When Y4NiCr3O12 in P-1 is calculated with r2SCAN+U, the effective mass of electrons is 3.50 m0. When monoclinic TiTl<sub>4</sub>Se<sub>4</sub> in #14 is calculated with r2SCAN+rVV10, the effective mass of electrons is 5.30 m0. We ran r2SCAN+U+rVV10 on trigonal CrZnKCl<sub>6</sub> in #163 and found that its effective mass of electrons is 22.00 m0. When trigonal YHoRb<sub>2</sub>O<sub>4</sub> in #164 is calculated with DFT (r2SCAN), the effective mass of electrons is 0.63 m0. When triclinic C<sub>9</sub>H<sub>12</sub>Cl<sub>2</sub>N<sub>4</sub> in #2 is calculated with r2SCAN+rVV10, the effective mass of electrons is 8.30 m0. When NaSH in P21/m is calculated with DFT (r2SCAN), the effective mass of electrons is 0.38 m0. We ran DFT (r2SCAN) on monoclinic MnTl<sub>2</sub>K<sub>2</sub>O<sub>6</sub> in #12 and found that its effective mass of electrons is 0.52 m0. When monoclinic K<sub>2</sub>PF<sub>6</sub>Br in #12 is calculated with DFT (r2SCAN), the effective mass of electrons is 0.53 m0. When SrPuCl4 in C2/c is calculated with r2SCAN+rVV10, the effective mass of electrons is 2.30 m0. We ran DFT (r2SCAN) on Cs4Mg3CdF12 in R-3m and found that its effective mass of electrons is 0.81 m0. When Na6MoBr12 in R-3 is calculated with r2SCAN+rVV10, the effective mass of electrons is 11.00 m0. We ran DFT (r2SCAN) on SrAg2ZrF8 in Pmmm and found that its effective mass of electrons is 0.65 m0. We ran r2SCAN+rVV10 on rhombohedral Sn<sub>2</sub>SeCl<sub>2</sub> in #166 and found that its effective mass of electrons is 0.33 m0. When triclinic TiLi<sub>3</sub>KO<sub>4</sub> in #2 is calculated with DFT (r2SCAN), the effective mass of electrons is 29.00 m0. We ran r2SCAN+rVV10 on monoclinic VTi<sub>2</sub>Na<sub>3</sub>Te<sub>6</sub> in #12 and found that its effective mass of electrons is 1.80 m0. We ran DFT (r2SCAN) on monoclinic Na<sub>3</sub>K<sub>2</sub>P<sub>3</sub>O<sub>10</sub> in #15 and found that its effective mass of electrons is 0.57 m0. We ran r2SCAN+rVV10 on monoclinic Ba<sub>6</sub>As<sub>2</sub>SeS in #14 and found that its effective mass of electrons is 4.60 m0. When Gd2W2O9 in P21/c is calculated with DFT (r2SCAN), the effective mass of electrons is 4.80 m0. When monoclinic VU<sub>2</sub>Na<sub>3</sub>Se<sub>6</sub> in #12 is calculated with DFT (r2SCAN), the effective mass of electrons is 8.30 m0. When tetragonal CuRb<sub>4</sub>CsO<sub>2</sub>Se in #123 is calculated with r2SCAN+rVV10, the effective mass of electrons is 0.90 m0. When rhombohedral NpY<sub>3</sub>Na<sub>4</sub>Se<sub>8</sub> in #166 is calculated with r2SCAN+rVV10, the effective mass of electrons is 0.56 m0. When trigonal RhNaRb<sub>2</sub>Cl<sub>6</sub> in #164 is calculated with r2SCAN+rVV10, the effective mass of electrons is 1.60 m0. We ran DFT (r2SCAN) on LaCuOSe in P4/nmm and found that its effective mass of electrons is 0.61 m0. When tetragonal MoTaMgO<sub>6</sub> in #102 is calculated with r2SCAN+U, the effective mass of electrons is 2.30 m0.